First-principles data

Calculations on a Cl atom (in Cl2H2HfN; bonded to Hf; one of 2 alike) of the adsorbed product of the step O-HfCl3* + NH3 → O-HfCl2(NH2)* + HCl (earlier: HfCl4 binds at O-H and loses Cl as HCl) on α-cristobalite SiO₂(101) slab with single (Q3) silanols at a coverage of 4.9 nm⁻² (adsorption density 0.61 nm⁻²) with r2SCAN+rVV10 (remark: the product may have lower forms) yield an internuclear distance of the chlorine-hafnium bond of 2.33 angstrom and a height along the surface normal, measured from the adsorbate-free slab's topmost heavy atom of 2.9 angstrom.
Calculations on a Cl atom (in Cl3Hf; bonded to Hf) of the adsorbed product of the step HfCl4 → HfCl3* + Cl* on clean rutile TiO₂(110) surface (adsorption density 0.87 nm⁻²) with r2SCAN+rVV10 (remark: the product may have lower forms) yield an internuclear distance of the chlorine-hafnium bond of 2.32 angstrom and a height along the surface normal, measured from the adsorbate-free slab's topmost heavy atom of 3.2 angstrom.
Calculations on a Cl atom (bonded to Hf; one of 2 alike) of intact adsorbed HfCl4 on fluorinated (001) surface of monoclinic HfO₂ with a bridging F coverage of 7.6 nm⁻² (adsorption density 0.95 nm⁻²) with r2SCAN+rVV10 (remark: one of several forms of this termination; the surface is metastable, as it has a lower form) yield an internuclear distance of the chlorine-hafnium bond of 2.33 angstrom and a height along the surface normal, measured from the adsorbate-free slab's topmost heavy atom of 3.1 angstrom.